Task: estimate the r²SCAN result for a (100)-oriented film of CCaNNi (about 9 Å thick, orientation given in the ordered crystal's axes, with lead in place of the outermost calcium).
Answer: work function Φ 3.90 eV

Task: estimate the optB88-vdW result for a two-dimensional crystal of Sb<sub>2</sub>Te<sub>3</sub> (space group #164) (1 layer thick).
Answer: formation energy per atom -0.04 eV/atom